Crystal, Symmetry, Method, Result
monoclinic potassium tetracyanopalladate(II), "P21/c, monoclinic", r²SCAN, valence-band separation E_v1 − E_v2 0.00 eV
TaNb4C4, I4/m, r²SCAN, modulus of the niobium nuclear quadrupole coupling e²Qq/h 27.7 MHz; highest ν_NQR(Nb) 4.47 MHz; electric field gradient V_zz at C 0.56 ×10²¹ V/m²; (V_xx − V_yy)/V_zz at the C site 0.66